HSE06 predicts that host Ga-O bond close to the interface of an amorphous Al2O3 film on amorphous In3GaZn2O8 (0.4 Å into the amorphous Al2O3 from interface 1, total charge 0, reaction: Ga-O + H2O → Ga-OH + H-O) (remark: one path at one site in one model; not checked against measurements) has an initial-state energy, EIS, with the lone neutral site and H2O in the gas phase as the energy zero of 0.05 eV and a transition-state energy relative to the isolated neutral site and gas-phase H2O of 0.92 eV.

harmonic transition-state theory on RPBE//rev-vdW-DF2 gives the reaction CHCHC* → C2H2* + C* on Ni/Si-terminated NiSi(010) (axes b < a < c) (remark: the barrier may be too low, as DFT didn't follow the whole path) a log10(k1/s⁻¹), forward step, T = 200 °C of -0.6, a log10(k1/s⁻¹), forward step, T = 300 °C of 1.8, a log10(k1/s⁻¹), forward step, T = 400 °C of 3.5 and a log₁₀(k_−1/s⁻¹), reverse step, per site with θ = 1 for each reacting adsorbate, T = 300 °C of 5.4.

r2SCAN gives a Si dangling bond (backed by two Si and one Ge) near the interface of SiO2 on Si0.5Ge0.5(001) strained to Si (0.8 Å into the Si0.5Ge0.5 from interface 2, total charge 0, reaction: Si• + H2 → Si-H + H) (remark: one path at one site in one model; the released atom ends up bonded, not free; the same calculation in HSE06 missed its lab check) a ΔEIS vs. DB⁰ + H2(g) of 0.26 eV, an apparent reaction barrier measured from the isolated neutral dangling bond and gaseous H2 of 1.30 eV and a reaction energy ΔEr with non-interacting reactants and non-interacting products of 1.27 eV.

harmonic transition-state theory on RPBE//rev-vdW-DF2 predicts that C2H4(a) → CH2CH(a) + H(a) on the Al-terminated (110) face of Al3Ti has a log₁₀(k_−1/s⁻¹), reverse step, per site with θ = 1 for each reacting adsorbate, T = 300 °C of 8.8 and a log10 of the reactive sticking coefficient at 300 °C of -11.7.

LAK on r²SCAN geometries predicts that an O atom (bonded to 3 In and 1 Zn; 2.80 Å from the defect) at an O vacancy holding two H (charge +2; as one H on metal and a hydroxyl; the missing O was bonded to 3 In and 1 Ga; nearest metals In at 2.1 Å, In at 2.2 Å, Ga at 2.3 Å, In at 2.4 Å and Ga at 3.4 Å) in InGaZnO4 (amorphous) (remark: such values missed their lab check; a learned potential made the glass; the sign means little, as η is near 1) has a ¹⁷O C_Q of -0.94 MHz.

r2SCAN predicts that F on N's site in wurtzite GaN (space group P63mc) (net spin 1 μB at charge +1 and 0 μB at charge 0) (remark: one charge is never the lowest (negative U); such energies were too low in their lab check) has a vertical absorption energy for exciting an electron from the defect at charge 0 to the conduction band of 1.63 eV and a vertical photoluminescence energy for hole capture at charge 0 of 0.73 eV.

ωB97M-V/C-PCM//B3LYP-D4 with no outer waters predicts that the formation of [Ce(OH)2(H2O)5]⁺ by H⁺-coupled single-electron reduction of [Ce(OH)3(H2O)4]⁺ in water (remark: the same calculation in ωB97M-V/SMD missed its lab check) has a standard potential E° vs. SHE of 1.16 V.

PBE0-D3(BJ) gives gaseous AlH2(hmds) (hmds: bis(trimethylsilyl)amido) a dipole moment of the molecule, μ of 0.84 D, a HOMO level of -7.11 eV, a calculated frontier orbital energy gap of 6.15 eV, a ZPE of 637.4 kJ mol⁻¹, a standard-state entropy at 298 K of 555 J/(mol K) and a harmonic frequency of the strongest IR band of 955 cm-1.

ωB97M-V//r²SCAN+rVV10 gives the etch reaction ScF3(s) + H(Me2amd)(g) → ScF2(Me2amd)(g) + HF(g) (Me2amd = N,N'-dimethylacetamidinate) of bulk ScF3 crystal (space group Pm-3m) (remark: only r2SCAN+rVV10 has a lab check's verdict) an energy change of the overall reaction per etched atom of 3.68 eV.

B2GP-PLYP-D3(BJ)//ωB97X-D3(BJ) predicts that the gas-phase ion-pair formation e⁻ + Hf(SiH3)(OMe)3 → Hf(OMe)3⁺ + SiH3⁻ + e⁻ (remark: not checked against measurements) has a thermochemical threshold at 0 K of 7.61 eV.

ωB97M-V with measured sublimation enthalpies predicts that the reaction Ru(tmm)(CO)3(g) + 11/2 O2(g) → Ru(s) + 4 CO2(g) + 3 CO(g) + 3 H2O(g) (tmm: trimethylenemethane) (remark: this method missed its lab check) has a reaction enthalpy ΔH at T = 298 K of -23.20 eV.

r²SCAN + SOC + Boltzmann transport with a constant mean free path predicts that SrNi2Ge (space group P6_3/mmc) (relaxed using the r2SCAN functional) (remark: the same calculation in r2SCAN missed its lab check; so anisotropic that a polycrystal's value can lie far from the mean) has a Hall carrier concentration nH at 295 K (from the magnitude of the mean RH) of 6.26 ×10²² cm⁻³ and a Hall mobility per nm of mean free path at 295 K of 0.912 cm²/(V s).

r2SCAN gives yttrium and niobium co-doped HfO2, antipolar orthorhombic phase (Pbca), at 6.25% and 6.25% of cation sites, respectively (fully relaxed, single Hf28Y2Nb2O64 SQS) (remark: not checked against measurements) a minimum pseudocubic lattice parameter of 5.018 Å, a length of the middle pseudocubic axis of 5.075 Å and a longest pseudocubic lattice constant of 5.236 Å.

scalar-relativistic r²SCAN predicts that a single gas-phase pair of neutral Mn and Au atoms (lab energies for Mn on stationary Au, classical scattering off the repulsive wall of the lowest electronic state found) (remark: not checked against measurements) has a Sn(E = 128 eV) of 192 eV Å², a Sn(E = 384 eV) of 364 eV Å², a Sn(E = 1279 eV) of 694 eV Å² and a Sn(E = 3837 eV) of 1150 eV Å².

PBEsol ΔSCF on r²SCAN+rVV10 geometries predicts that a Sn atom (in C6H18N3Sn; bonded to 3 N, and to Si of the surface) of reacted Sn(NMe2)4 (split into C6H18N3Sn (on Si) and C2H6N (on Si)) on Si(100)-(2×1) with two H atoms per dimer, one at each end (adsorbed at a surface density of 0.85 × 10¹⁴ per cm²) (remark: its lab check passed, but had no case like this; its calibration, in a metal, may not carry over; other products may be lower) has a binding energy Eb of the tin 3d5/2 level with respect to the vacuum level of the surface without adsorbates (calibrated to one measured line) of 490.24 eV.

r2SCAN gives an O atom (bonded to 3 In and 1 Ga; 2.56 Å from the defect) at an O vacancy (charge 0; the missing O was bonded to 2 In, 1 Ga and 1 Zn; nearest metals Zn at 1.4 Å, In at 2.3 Å, In at 2.4 Å, Ga at 2.4 Å and Zn at 3.5 Å) in amorphous phase of In-Ga-Zn-O with 2:1:1 cation stoichiometry (remark: such values missed their lab check; a learned potential made the glass; it may ionize in a larger cell) a ¹⁷O C_Q of 3.88 MHz and an EFG asymmetry parameter η of 0.48.

TASK on r²SCAN geometries gives SiGe (F-43m) with Bi on 3.7% of the Ge sites (8.7×10²⁰ cm⁻³) (ordered alloy, periodic array of neutral dopants, at the undoped r2SCAN lattice, no spin-orbit coupling) (remark: the same calculation in HSE06 missed its lab check) a rigid-band electron optical effective mass of the undoped host at equal carrier density of 0.362 mₑ and an unscreened ħω_p (undoped host, rigid bands, same electron concentration) of 1.82 eV.

transition-state theory on r²SCAN+rVV10 gives one N2 molecule in densified amorphous SiO2 (at one cell's bottleneck, in a ring of 7 Si and 7 O atoms, centred 1.93 Å from the nearest atom of the undisturbed glass, closest contact N to O 2.45 Å) (remark: not checked against measurements; the glass is a bond-switching model; uncertain by an order of magnitude or more; a real film may be far more permeable) a common logarithm of that cell's permeation coefficient in mol/(m s Pa) for a dilute gas at 25 °C of -50.9, a common logarithm of that cell's permeation coefficient in mol/(m s Pa) for a dilute gas at 200 °C of -37.8, a common logarithm of that cell's permeation coefficient in mol/(m s Pa) for a dilute gas at 400 °C of -31.1 and a common logarithm of that cell's permeation coefficient in mol/(m s Pa) for a dilute gas at 900 °C of -24.3.

r²SCAN+rVV10 predicts that an V adatom on suspended graphene with a double vacancy in which 4 of the edge carbons are substituted by O (relaxed adsorption geometry) (remark: the spin state depends on the k-mesh) has a Hirshfeld-partitioned spin magnetization on V of 3.27 μ_B and a total magnetic moment of 4 μ_B.

PBE0-D3(BJ)//ωB97X-D3(BJ) predicts that the gas-phase dissociative ionization e⁻ + SrO → Sr + O⁺ + 2 e⁻ (remark: not checked against measurements) has a thermochemical threshold at 0 K of 18.06 eV.

ωB97M-V//ωB97X-D3(BJ) gives the formation of Br⁺ and WBr5 by cleavage of the rearranged molecular ion WBr6⁺ in the gas phase (remark: not checked against measurements; far from the other functionals; includes a large, rough spin-orbit shift) a ΔE of dissociation at 0 K of 4.14 eV.

LDA predicts that perovskite-phase SrTiO3 with Zr occupying 7 of the Ti sites in 8 formula units (single quasirandom atomic arrangement, relaxed to σij = 0) (remark: not checked against measurements) has a ΔE vs. 0.125 SrTiO3 (perovskite) + 0.875 SrZrO3 (perovskite) of 44.9 meV per formula unit.

TASK on r²SCAN geometries gives Si-doped Ge (Fd-3m, 2.0×10²⁰ cm⁻³, 0.463 at.% substitutional Si) (periodic neutral impurities, r2SCAN lattice of the undoped host, spin-orbit coupling neglected, conduction band minimum taken at the L point) (remark: the same calculation in HSE06 missed its lab check; other states lie between the host-like edges; the band edge that is followed isn't the host's outermost in this method) a calculated ΔEg on doping (host-like band edges) of 0.004 eV.

PBEsol + SOC + Landauer transport gives the Σ25 (710)[001] symmetric tilt grain boundary in fcc Ir (remark: the same calculation in r2SCAN missed its lab check) an areal resistance of 0.461 fΩ m², a mean probability of electron backscattering at the interface of 47.1 % and an area-normalised Landauer conductance, G/A of 1.021 ×10¹⁵ S/m².